Compound & Space group & experimental value & Method & E$_f$ [eV/atom] \\
\hline
TlSbO$_3$ & R-3, rhombohedral & - & rev-vdW-DF2 & -1.32 \\
Ca3N & P63/mcm & - & r2SCAN+rVV10 & -0.67 \\
Ca2GeO4 & Imma & - & r2SCAN & -2.71 \\
Ba$_6$PtCu & Amm2, orthorhombic & - & r2SCAN & -0.22 \\
K$_6$Pb$_2$O$_5$ & P-1, triclinic & - & r2SCAN & -1.39 \\
HfPd5 & Cmmm & - & r2SCAN & -0.64 \\
ThTl$_3$ & Pm-3m, cubic & - & r2SCAN & -0.23 \\
tetragonal zirconium oxysulfide & - & - & r2SCAN+rVV10 & -2.84 \\
La$_2$Ni$_5$B$_4$ & C2/m, monoclinic & - & r2SCAN & -0.48 \\
Cr$_2$Pt$_2$AlGe & P-6m2, hexagonal & - & r2SCAN & -0.57 \\
AlB2-type NbB2 & P6/mmm & formation enthalpy = -251 kJ/mol (298 K) & r2SCAN & -0.75 \\
NdAgTe$_2$ & P-42$_1$m, tetragonal & - & r2SCANh & -1.18 \\